We ran DFT (r2SCAN) on a F_N center in hexagonal GaN (most stable geometry for each charge state) (remark: not checked against measurements) and found that its lowest principal value of the elastic dipole (positive if it expands the crystal) (charge 0) is -1.3 eV, its middle principal value of the elastic dipole (positive if it expands the crystal) (charge 0) is 9.1 eV and its highest principal value of the elastic dipole (positive if it expands the crystal) (charge 0) is 12.9 eV. We ran HSE06 on r2SCAN geometries on an O atom (bonded to 3 Ga at 1.85 to 1.93 Å) (the lower in coupling of 2 such) in amorphous Ga2O3 (defect-free, quenched sample 3) (remark: such values missed their lab check; a learned potential made the glass) and found that its quadrupole coupling C_Q of ¹⁷O is 5.61 MHz. We ran scalar-relativistic r2SCAN on an isolated pair of neutral Se and Sr atoms (lowest electronic state found, the interaction energy over the bare nuclei's repulsion) (remark: not checked against measurements) and found that its screening function (1.3 Å apart) is 0.00360, its screening function (1.4 Å apart) is 0.00265, its screening function (1.5 Å apart) is 0.00191, its screening function (1.6 Å apart) is 0.00135, its screening function (1.8 Å apart) is 0.000539 and its screening function (2 Å apart) is 1.76e-05. When a surface Ge atom (bonded to H and 3 Si; 1.6 Å below the surface's top heavy atom) of Si0.5Ge0.5(100) with Si–OH and Ge–H on every dimer, alternating sides along the dimer row is calculated with PBEsol ΔSCF on r2SCAN+rVV10 geometries (remark: one random arrangement of the alloy; a 3p hole stands in for the 3d one), the core-level Ge 3d5/2 binding energy (from the vacuum level, calibrated to one measured line) is 33.55 eV and the core-level Ge 3d5/2 binding-energy shift (relative to the substrate's own line) is 0.18 eV. When a Ge_Zn center in zincblende ZnSe [F-43m, No. 216] (using elemental reference phases for the atomic chemical potentials) is calculated with rev-vdW-DF2 with HSE06 band edges (remark: not checked against measurements), the formation energy with Fermi level in mid gap is 1.95 eV and the most stable charge with Fermi level in mid gap is 0.00 e. We ran RPA@PBEsol//r2SCAN+rVV10 on pyridine adsorbed on bare Cu(111) (coverage 1.14 per nm², intact) (remark: this method missed its lab check) and found that its adsorption energy (negative if bound) is -0.71 eV. We ran DFT (r2SCAN) on an In atom (bonded to 4 O and 1 H; to 6 O without the defect; 1.83 Å from the defect) at interstitial H (charge -1; as H on metal; nearest metals Ga at 1.8 Å, In at 1.8 Å, In at 2.9 Å, Ga at 3.0 Å and Ga at 3.3 Å) in amorphous In-Ga-O with In:Ga = 2:1 (remark: not checked against measurements; a learned potential made the glass; usually not the lowest form at this charge; without the cell's charged background, about 0.2 eV higher per unit of positive charge; with the core hole its sign may differ) and found that its initial-state In 1s binding-energy shift (relative to its element's mean in the defect-free film) is 0.11 eV and its initial-state In 1s binding-energy shift (relative to the same atom without the defect) is 0.21 eV. We ran r2SCAN ΔSCF on a Ga atom (with a share of the trapped electrons; neighbours O at 1.88, 1.89 and 2.04 Å; nearest metal Zn at 2.87 Å; 1.6 Å from the defect) at an O vacancy (charge 0; the missing O was bonded to 1 In, 2 Ga and 1 Zn; nearest metals Ga at 1.6 Å, In at 2.1 Å, Ga at 2.2 Å, Zn at 2.5 Å and Ga at 2.9 Å) in a-InGaZnO4 (low density, 4.75 g/cc) (remark: not checked against measurements; a learned potential made the glass) and found that its core-level Ga 2p binding-energy shift (relative to its element's mean in the defect-free film) is -0.88 eV.